r2SCAN gives a (001) slab of NZnZr2 (Cmcm) (8.8 Å film) an average nearest-neighbor distance of 2.311 Å, a height difference between the highest and lowest nuclei in the film of 6.872 Å and a shortest nearest-neighbor distance of 2.175 Å.
r2SCAN predicts that a (010) slab of AuBa4Sr (P2_1/m) (4.2 Å film) has an average nearest-neighbor distance of 3.382 Å, a height difference between the highest and lowest nuclei in the film of 4.184 Å and a shortest nearest-neighbor distance of 3.132 Å.
r2SCAN predicts that a (110) slab of CoFe6NiPt2 (P4mm) (5.8 Å film) has an average nearest-neighbor distance of 2.468 Å, a height difference between the highest and lowest nuclei in the film of 4.274 Å and a shortest nearest-neighbor distance of 2.350 Å.
r2SCAN predicts that the (001) surface of PdNi4Cu4 (I4/mmm) (5.3 Å film) has an average nearest-neighbor distance of 2.444 Å, a height difference between the highest and lowest nuclei in the film of 3.865 Å and a shortest nearest-neighbor distance of 2.371 Å.
r2SCAN gives a (001) slab of CoNi (Pnma) (9.9 Å film) an average nearest-neighbor distance of 2.408 Å, a height difference between the highest and lowest nuclei in the film of 8.617 Å and a shortest nearest-neighbor distance of 2.379 Å.
r2SCAN predicts that a (001) slab of In3Ir (Cmcm) (8.7 Å film) has an average nearest-neighbor distance of 2.748 Å, a height difference between the highest and lowest nuclei in the film of 7.664 Å and a shortest nearest-neighbor distance of 2.723 Å.
r2SCAN gives a (010) slab of Hf5Zn (Cmmm) (6.5 Å film) an average nearest-neighbor distance of 2.993 Å, a height difference between the highest and lowest nuclei in the film of 4.110 Å and a shortest nearest-neighbor distance of 2.990 Å.
HSE06 predicts that a (010) slab of monoclinic wolframite-type CuO4W (5.5 Å film) (remark: not the ground state) has an average nearest-neighbor distance of 1.852 Å, a height difference between the highest and lowest nuclei in the film of 4.118 Å and a shortest nearest-neighbor distance of 1.767 Å.
r2SCAN predicts that a (10-11) slab of Pd4Rh (R-3m) (9.4 Å film) has an average nearest-neighbor distance of 2.670 Å, a height difference between the highest and lowest nuclei in the film of 8.772 Å and a shortest nearest-neighbor distance of 2.619 Å.
r2SCAN gives a (100) slab of Co2InNb2 (P4/mbm) (3.5 Å film) an average nearest-neighbor distance of 2.587 Å, a height difference between the highest and lowest nuclei in the film of 2.290 Å and a shortest nearest-neighbor distance of 2.518 Å.
PBEsol predicts that the (001) surface of Hf2CuSi4 (Cmcm) (9.1 Å film) has an average nearest-neighbor distance of 2.489 Å, a height difference between the highest and lowest nuclei in the film of 7.540 Å and a shortest nearest-neighbor distance of 2.276 Å.
PBEsol gives a (11-20) slab of Fe5Si (P-3m1) (7.9 Å film) an average nearest-neighbor distance of 2.379 Å, a height difference between the highest and lowest nuclei in the film of 5.931 Å and a shortest nearest-neighbor distance of 2.364 Å.
r2SCAN gives a (311) slab of Ir3Nb (Pm-3m) (4.7 Å film) an average nearest-neighbor distance of 2.584 Å, a height difference between the highest and lowest nuclei in the film of 3.406 Å and a shortest nearest-neighbor distance of 2.559 Å.
r2SCAN predicts that a (11-20) slab of Ag2BaSrZn2 (P-3m1) (9.2 Å film) has an average nearest-neighbor distance of 2.868 Å, a height difference between the highest and lowest nuclei in the film of 7.087 Å and a shortest nearest-neighbor distance of 2.585 Å.
HSE06 gives a (100) slab of Cd2S2TeZn (Imm2) (4.1 Å film) an average nearest-neighbor distance of 2.413 Å, a height difference between the highest and lowest nuclei in the film of 4.809 Å and a shortest nearest-neighbor distance of 2.248 Å.
r2SCAN predicts that a (110) slab of CaLaS2 (P4/mmm) (8.6 Å film) has an average nearest-neighbor distance of 2.834 Å, a height difference between the highest and lowest nuclei in the film of 6.043 Å and a shortest nearest-neighbor distance of 2.758 Å.
r2SCAN predicts that the (0001) surface of Sc2Hf2Zr (R-3m) (13.0 Å film) has an average nearest-neighbor distance of 3.122 Å, a height difference between the highest and lowest nuclei in the film of 10.56 Å and a shortest nearest-neighbor distance of 3.103 Å.
PBEsol predicts that the (100) surface of PuOCl (P4/nmm) (3.9 Å film) has an average nearest-neighbor distance of 2.402 Å, a height difference between the highest and lowest nuclei in the film of 3.069 Å and a shortest nearest-neighbor distance of 2.182 Å.
r2SCAN gives a (001) slab of Mo8Ta2W (C2/m) (13.6 Å film) an average nearest-neighbor distance of 2.659 Å, a height difference between the highest and lowest nuclei in the film of 12.62 Å and a shortest nearest-neighbor distance of 2.501 Å.
r2SCAN gives the (10-10) surface of HfRh3Ge2 (P63/mmc) (11.0 Å film) an average nearest-neighbor distance of 2.527 Å, a height difference between the highest and lowest nuclei in the film of 9.741 Å and a shortest nearest-neighbor distance of 2.365 Å.
HSE06 gives a (110) slab of CuScSrTe3 (Cmcm) (12.1 Å film) an average nearest-neighbor distance of 2.742 Å, a height difference between the highest and lowest nuclei in the film of 11.23 Å and a shortest nearest-neighbor distance of 2.539 Å.
r2SCAN predicts that a (100) slab of NbPd8 (I4/mmm) (16.5 Å film) has an average nearest-neighbor distance of 2.708 Å, a height difference between the highest and lowest nuclei in the film of 15.11 Å and a shortest nearest-neighbor distance of 2.680 Å.
r2SCAN predicts that the (110) surface of TaMnCo2 (Fm-3m) (4.2 Å film) has an average nearest-neighbor distance of 2.438 Å, a height difference between the highest and lowest nuclei in the film of 2.283 Å and a shortest nearest-neighbor distance of 2.411 Å.
r2SCAN predicts that a (010) slab of NbPtSi (Pnma) (5.7 Å film) has an average nearest-neighbor distance of 2.481 Å, a height difference between the highest and lowest nuclei in the film of 4.136 Å and a shortest nearest-neighbor distance of 2.390 Å.
r2SCAN predicts that the (10-10) surface of Ni6Zn2Ge (P-62m) (11.7 Å film) has an average nearest-neighbor distance of 2.401 Å, a height difference between the highest and lowest nuclei in the film of 9.916 Å and a shortest nearest-neighbor distance of 2.353 Å.
r2SCAN predicts that a (100) slab of CGeSiSn (Pmm2) (16.2 Å film) has an average nearest-neighbor distance of 2.181 Å, a height difference between the highest and lowest nuclei in the film of 15.63 Å and a shortest nearest-neighbor distance of 1.871 Å.
HSE06 predicts that a (100) slab of Cd2S5Zn3 (C2) (8.8 Å film) has an average nearest-neighbor distance of 2.306 Å, a height difference between the highest and lowest nuclei in the film of 8.227 Å and a shortest nearest-neighbor distance of 2.157 Å.
PBEsol gives a (100) slab of Co2LaPSi (I4mm) (3.9 Å film) an average nearest-neighbor distance of 2.244 Å, a height difference between the highest and lowest nuclei in the film of 2.805 Å and a shortest nearest-neighbor distance of 2.152 Å.
PBEsol predicts that a thin (100)-oriented layer of Al2CaSe4 (about 7 Å thick (on the ordered crystal's own axes), with Te for the outermost Se) has an average nearest-neighbor distance of 2.552 Å, a thickness between the outermost atoms of 7.004 Å and a substituent–host NN distance in the slab of 2.604 Å.
r2SCAN predicts that a (100) slab of Al2La3Sn2 (Immm) (6.6 Å film) has an average nearest-neighbor distance of 2.963 Å, a height difference between the highest and lowest nuclei in the film of 4.612 Å and a shortest nearest-neighbor distance of 2.571 Å.
r2SCAN predicts that a (11-20) slab of CuGaY4Zn2 (R-3m) (9.9 Å film) has an average nearest-neighbor distance of 2.963 Å, a height difference between the highest and lowest nuclei in the film of 7.587 Å and a shortest nearest-neighbor distance of 2.806 Å.
rVV10 predicts that a sheet of VPt3S2Se6 (Pm) (1 layer) has an average nearest-neighbor distance of 2.469 Å, a thickness between the outermost atoms of 3.245 Å, a cell parameter a of 3.654 Å and a cell length b of 12.42 Å.